Calculated properties

formula  symmetry  case  functional  remark  result
beta-gallium oxide  -  +2% uniaxial strain along [010]  r2SCAN  -  energy relative to the unstrained cell 3.530 meV/atom; uniaxial stress, positive in tension 5.320 GPa
ZrSe2Br2  C2/m  -3.6% biaxial strain in the (001) plane  HSE06+D3  -  volume 27 Å³ per atom
AgMg3Zn2  Amm2  -  r2SCAN+D4  -  density of states within about 0.2 eV of the Fermi level 0.231 states/eV per atom
Si4CGe3  Amm2, #38  at 12 GPa  GFN1-xTB (tight binding)  -  volume 18 Å³ per atom
Nb11Ru  Immm, #71  -  SevenNet-0 (machine-learned potential)  without LO-TO splitting  highest zone-center phonon frequency 162 cm⁻¹
Ga5N2As2Sb  R3m, #160  -  PBEsol  without LO-TO splitting  highest zone-center phonon frequency 583 cm⁻¹
RuCuAl  Cmcm  -  HSE06  without LO-TO splitting  highest zone-center phonon frequency 391 cm⁻¹
K3Na3Sb2AsH3  R3, #146  -  r2SCAN+D3(BJ)-ATM  -  mean electron effective mass 0.27 electron masses
HgZnSn2Sb4  I-4, #82  -  mBEEF  doubtful: it includes the strain energy of another functional's geometry  formation energy -0.1 eV per atom
Zn2Co2N  P4/mmm, #123  -  vdW-DF2  -  density of states within about 0.4 eV of the Fermi level 0.849 states/eV per atom; spin polarisation near the Fermi level -13.85 %; largest spin moment on one atom 0.629 μB
Fe2As2O7  C2/m, #12  on the lattice of Fe2P2O7  mTASK  -  net magnetic moment 0.7 μB per atom
TaMo5  P-3m1, #164  -  r2SCAN  -  volume 16 Å³ per atom